LiAuH2 in R-3m, no. 166 | GGA-PBEsol | Voigt–Reuss–Hill shear modulus 22.16 GPa | VRH-averaged elastic modulus E 56.68 GPa | elastic tensor component C11 65.52 GPa | elastic tensor component C12 30.15 GPa | elastic tensor component C13 23.02 GPa | elastic tensor component C33 106.0 GPa
Li3ClI2 in Imm2, no. 44, (100)-oriented surface, 8.6 Å slab | HSE | ionization potential (IP) 7.23 eV
La3RhAl3Sn2 in P-62m | SevenNet-0 (machine-learned potential) | lowest optical phonon frequency at Γ (imaginary shown as negative) 47.92 cm-1
FePd3 in I4/mmm, no. 139, neutral Pd vacancy (V_{Pd}) (site 3 of 3), simulation box of 32 atoms | HSE | DOS within ~0.4 eV of EF 0.387 states/eV per atom | spin polarisation near the Fermi level -45.42 % | total magnetization of the cell 35.4 μB | maximum local spin moment 3.834 μB
PtCu4Ga in P-3m1, no. 164, (10-10)-oriented surface, 3.6 Å slab | GGA-PBEsol | surface energy 1.64 J m⁻²
Sc4SnS3 in Cmmm | HSE | DOS within ~0.4 eV of EF 0.349 states/eV per atom
Sc3Mn2IrSnGe2 in Amm2, no. 38 | r²SCAN | calculated density 7.132 g/cc | average distance from each atom to its closest neighbor 2.672 angstrom | unit-cell parameter a 4.161 angstrom | unit cell dimension c 6.595 angstrom | mean Ge–neighbor distance (9 nearest neighbors) 2.777 angstrom | mean Sn–neighbor distance (9 nearest neighbors) 2.771 angstrom
L12 TiRh3, Cu substitutional on Rh (Cu_{Rh}), substituted fraction x = 1/24 | GGA-PBEsol | substitutional energy 0.49 eV
Sc4RhGa3, (110) slab, roughly 9 Å in thickness, outermost Ga sites occupied by Al | GGA-PBEsol | DOS within ~0.2 eV of EF 0.686 states/eV per atom
MnFe2Al in I4/mmm, no. 139 | AM05 | maximum local spin moment 2.169 μB
ordered Ta0.5Nb0.5S2 in P2/m, no. 10 | DFT-LDA (remark: doubtful: it includes the strain energy of another functional's geometry) | enthalpy of mixing ΔH_mix from the R-3m end members TaS2 and NbS2 -1.883 meV/atom
Y3Rh2Sn in P4/mmm | HISS | DOS within ~0.2 eV of EF 0.251 states/eV per atom
CaNi4Si2 in I4/mcm, no. 140, (101)-oriented surface, 10.1 Å slab | r²SCAN (remark: doubtful: the cells may differ in a second way, such as a distortion that only some of them made, so their differences needn't come from the stated change) | surface energy 1.72 J m⁻²
Ti2Au in I4/mmm, no. 139, (001)-oriented surface, 11.1 Å slab | r²SCAN | E_vac − EF 4.20 eV
La4YSe5 in I4/m, no. 87, (001)-oriented surface, 11.9 Å slab | DFT-LDA (remark: doubtful) | DOS within ~0.2 eV of EF 0.560 states/eV per atom
GaAl2As3 in Pmn21, (100) surface, 4.0 Å film | DFT-LDA (remark: doubtful: it includes the strain energy of another functional's geometry) | surface energy 0.73 J m⁻²
RhNbSe2Te2 in Pm, no. 6, S substitutional on Se (S_{Se}) (next to 2 Nb and 1 Rh), substituted fraction x = 1/8 | PET-OMat-S (machine-learned potential) (remark: doubtful: it includes the strain energy of another functional's geometry) | substitutional energy -0.19 eV
KNi2Sb2P2 in Immm, no. 71, (100)-oriented surface, 9.4 Å slab | r²SCAN | DOS within ~0.2 eV of EF 0.466 states/eV per atom
AgZnPS2O2 in C2 | SevenNet-l3i5 (machine-learned potential) | transverse elastic wave velocity in the polycrystal 1.894 km s⁻¹ | Debye temperature derived from elastic moduli 238.2 K
MoMnGaC in P-3m1, no. 164, (11-20)-oriented surface, 5.9 Å slab | HSE12 (remark: doubtful: it includes the strain energy of another functional's geometry) | surface energy 1.99 J m⁻²
Cr3Pt2Au3 in Cmmm, no. 65 | r²SCAN (remark: not the ground state) | total magnetic moment per atom 1.57 μB/atom
CsCaI3 in R-3c, Br substituting for I, 1 in 18 | HSE (remark: doubtful: the cells may differ in a second way, such as a distortion that only some of them made, so their differences needn't come from the stated change) | computed maximum bandgap in the neighbourhood of the Fermi energy 4.899 eV | computed energy gap between occupied and unoccupied states 4.899 eV
HfTi2Cu3Ga3 in Amm2, no. 38 | r²SCAN | calculated density 8.356 g/cc | average distance from each atom to its closest neighbor 2.499 angstrom | unit-cell parameter a 3.829 angstrom | b 11.05 angstrom | unit cell dimension c 6.333 angstrom | mean Hf–neighbor distance (15 nearest neighbors) 2.972 angstrom
WTi2O6 in P-31m, no. 162 | HSEsol | maximum local spin moment 0.743 μB
YGe2TaO8 in I-4, no. 82, neutral interstitial Li (Li_{i}), simulation box of 24 atoms | vdW-DF2 | total magnetization of the cell 0.999 μB | maximum local spin moment 0.340 μB
β-BaV2P4O14, S substitutional on O (S_{O}) (site 5 of 7), substituted fraction x = 1/28 | DFT-LDA (remark: doubtful: it includes the strain energy of another functional's geometry) | substitutional energy 3.61 eV
ScBN2 in P3m1, no. 156, (11-20)-oriented surface, 9.1 Å slab | GGA-PBEsol | E_vac − E_CBM 1.50 eV
Pb3SnSe4 in I4/mmm, no. 139, (100)-oriented surface, 6.1 Å slab | GGA-PBEsol | E_vac − E_CBM 3.23 eV
Zr2Co6B in Fm-3m, no. 225, neutral Zr antisite on the Co site (Zr_{Co}), simulation box of 36 atoms | GGA-PBEsol | DOS within ~0.4 eV of EF 0.756 states/eV per atom | spin polarisation near the Fermi level -12.81 % | total magnetization of the cell 4.347 μB | maximum local spin moment 0.348 μB
W2Ir3Zn in P4/mmm | GGA-PBEsol (remark: doubtful) | DOS within ~0.4 eV of EF 0.466 states/eV per atom
WAlO4 in C2/m, no. 12, Zn substitutional on Al (Zn_{Al}), x_Zn = 16.7% | HSE | computed maximum bandgap in the neighbourhood of the Fermi energy 1.659 eV | computed energy gap between occupied and unoccupied states 1.659 eV | total magnetization of the cell 1 μB | maximum local spin moment 0.413 μB
CrMn2Pt in P4/mmm, no. 123, neutral interstitial O (O_{i}), 32-atom cell, μi = μi(pure element) | r²SCAN (remark: doubtful: the cell may not be fully relaxed) | E_form -3.34 eV